DFT results

loss of one I atom from adsorbed SiHI to the Mo(321) surface, leaving SiH* and I* by optB88-vdW//rev-vdW-DF2 (remark: not checked against measurements) => energy change of the surface reaction, each species adsorbed on its own -1.95 eV
the reaction RuO(C6H6)* → RuO* + C6H6* on Ru(0001) by rev-vdW-DF2 (remark: this method puts whole depositions too far uphill) => energy change of the surface reaction, each species adsorbed on its own -0.41 eV
CHC(a) → CH(a) + C(a) on the copper (111) surface by RPBE//rev-vdW-DF2 (remark: not checked against measurements) => energy change of the surface reaction, each species adsorbed on its own 2.47 eV
amorphous SiO$_2$ with 4.1 OH/nm², reaction O-H* + SiMe2Cl2 → O-SiMe2Cl* + HCl (SiMe2Cl2 = dichlorodimethylsilane), 1.45 nm² cell by optB88-vdW//r²SCAN+rVV10 (remark: not checked against measurements; one patch of a glass that a learned potential made; the reference surface relaxed to a lower form; the slab has a lower form) => reaction energy from the separated reactants to the adsorbed products -0.81 eV, net reaction energy with reactants and products at infinite separation -0.49 eV, E$_{des}$ of the gaseous product 0.31 eV